Computed values

Formula, Case, Method, Remark, Change in average atomic-site electrostatic potential from layer 4 to layer 5 (numbered from the bottom up) [mV], 2D electron density gained by layer 5 from layer 4 beneath it [×10¹² cm⁻²], Change in average atomic-site electrostatic potential from layer 5 to layer 6 (numbered from the bottom up) [mV], 2D electron density gained by layer 6 from layer 5 beneath it [×10¹² cm⁻²]
6-layer WSe2 (AbA/CaC/BcB/CaC/AbA/BcB stacking), "site order: bottom to top, uppercase = anion", r²SCAN+rVV10, not checked against measurements, -49.8, 1.47, -55.3, 1.51